Within r2SCAN+rVV10, the Mo(110)/w-Al0.67Sc0.33N(0001)/Mo(110) capacitor in short circuit (8 cation planes thick, ordered alloy with zigzag chains of the rarer cation, bcc Mo strained to fit the film, single domain, with In in place of all the outermost cations at its top interface, polarized toward the top interface) (remark: not checked against measurements) is found to have a mean out-of-plane polar cation-anion offset in the bulk of 0.50 Å.